Computed values

formula  space group  case  method  remark  result
Ga₂O₃ in the amorphous state  -  Ga atom (neighbours O at 1.89, 1.90, 1.91, 1.92 and 1.99 Å; nearest metal Ga at 2.76 Å; 4.85 Å from the defect) at an O vacancy holding one H (charge 0; as H on metal; the missing O was bonded to 3 Ga; nearest metals Ga at 2.0 Å, Ga at 2.1 Å, Ga at 2.1 Å, Ga at 3.0 Å and Ga at 3.2 Å)  DFT (r2SCAN)  not checked against measurements; a learned potential made the glass; this method's Ga and In couplings were 30 to 70% too small in two measured radicals; the isotropic part lacks core polarization; this form is never the stable one in HSE06  isotropic hyperfine coupling a_iso of gallium-69 48.0 MHz; smallest-magnitude ⁶⁹Ga A-tensor principal value 42.3 MHz; ⁶⁹Ga hyperfine coupling A_yy (intermediate-magnitude principal value) 42.6 MHz; largest-magnitude principal value of the ⁶⁹Ga hyperfine tensor 59.1 MHz
zircon (ZrSiO₄)  -  pair made of an O vacancy and Al on the Si site, charge +2, spin 1/2, about C1 symmetry, nucleus: Zr with 8 O at 2.13 to 2.32 Å, 4.73 Å from the atom with the most spin  hybrid DFT (HSE06)  -  ⁹¹Zr nuclear quadrupole coupling constant (NQCC) -23.5 MHz; EFG asymmetry (V_xx − V_yy)/V_zz 0.16; N↑ − N↓ in the atom's Voronoi cell 0.001 electrons; d-orbital spin population in the atom's PAW sphere 0.001 electrons
wurtzite AlN  P63mc  Os on Al's site, charge -1, spin 1, about C3v symmetry, nucleus: N with 4 Al at 1.88 to 1.90 Å, 3.61 Å from the atom with the most spin, mean of 3 alike  hybrid DFT (HSE06)  -  site-projected net spin of p character (PAW sphere) 0.004 electrons
the reaction (CH3)3CNH2* → CH3C(CH2)(CH3)NH2* + H* on Ru(0001) precovered with 5.9 Cl per nm²  -  1.02 nm² cell  harmonic transition-state theory on r²SCAN+rVV10//rev-vdW-DF2  the same calculation in rev-vdW-DF2 missed its lab check on clean surfaces' barriers; may be too fast, as any rise to the separated fragments isn't counted  log10 k_f(200 °C) in s⁻¹ 3.8; log10 k_f(300 °C) in s⁻¹ 5.3; log10 k_f(400 °C) in s⁻¹ 6.3
solid Ga2(C5H10N)2(Me)4 (C5H10N has SMILES [NH-]C1CCCC1)  -  molecular crystal, space group P21, hypothetical packing copied from the Al analogue  r²SCAN+rVV10//rev-vdW-DF2  the same calculation in rev-vdW-DF2 missed its lab check on differences between like compounds; melting and decomposition are ignored  decadic logarithm of the saturation pressure p_sat in Pa at 25 °C -3.2; decadic logarithm of the saturation pressure p_sat in Pa at 75 °C -0.2; decadic logarithm of the saturation pressure p_sat in Pa at 125 °C 2.1; decadic logarithm of the saturation pressure p_sat in Pa at 175 °C 3.8; T_sub(P_vap = 1 Torr) 399 K
cubic yttrium oxide  -  Fe on the Y site, on the Y site with 6 O neighbours at a mean 2.28 Å, net spin 4 μB at charge -1 and 3 μB at charge -2, in a metastable form at charge -1  HISS  the host also self-traps holes; such values missed their lab check  vertical emission energy for radiative capture of a hole by the defect in charge state -2 4.51 eV
an O vacancy near the interface of amorphous La2O3 on amorphous SiO2  -  0.5 Å into the amorphous La2O3 from interface 1  HISS  one site in one model; a nearby site is lower; a lower state of another sort isn't counted; a lower structure may be missing; the same calculation in HSE06 missed its lab check  (+2/+1) charge transition level above the a-La₂O₃ VBM 1.65 eV
amorphous SiO₂ with 4.1 OH/nm²  -  band of the rock of CH3 bonded to O (mixed with the O-C stretch of CH3 bonded to O; 5 modes per cell) at the reacting site after the step O-H* + O-Hf(OMe)3* → (O)2Hf(OMe)2* + MeOH (earlier: Hf(OMe)4 monomer binds at O-H and loses OMe as MeOH), 1.5 nm² cell  DFT (PBEsol)  such values missed their lab check in r2SCAN+rVV10; one small patch, and a learned potential made the glass; the product may have lower forms  intensity-weighted mean harmonic frequency 1153 cm⁻¹